Calculated properties

Zn5STe4 (space group No. 8), point defect I_Te (site 2 of 2), 1 in 12
functional: r²SCAN+rVV10
substitution energy: 1.27 eV

Ag3CuAl3 (space group No. 107), point defect Pb_Ag (next to 4 Ag, 5 Al and 4 Cu), 1 in 15
functional: HSE06
substitution energy: 1.50 eV

PbN2S2 (space group No. 19), point defect Cl_S (1-fold site), 1 in 16
functional: r²SCAN+rVV10
substitution energy: 0.97 eV

Hf2TiC3 (space group No. 164), point defect Si_C (site 3 of 4), 1 in 24
functional: r²SCAN+SOC
remark: doubtful: it includes the strain energy of another functional's geometry
substitution energy: 3.83 eV

Mg2GeSiN4 (space group No. 31), point defect In_Si, 1 in 4
functional: HSE06
substitution energy: 5.75 eV

Ag2CuSbS4 (space group No. 121), point defect I_S, 1 in 16
functional: HSE06
remark: doubtful: it includes the strain energy of another functional's geometry
substitution energy: 0.66 eV

RbGaBiH (space group P3m1), Se substituting for Bi, 1 in 9
functional: TM
remark: doubtful: it includes the strain energy of another functional's geometry
substitution energy: -0.70 eV

Pd8Au3 (space group C2/m), Ag substituting for Au (next to 12 Pd), 1 in 9
functional: HSE06
remark: doubtful: the cells may differ in a second way, such as a distortion that only some of them made, so their differences needn't come from the stated change
substitution energy: 0.04 eV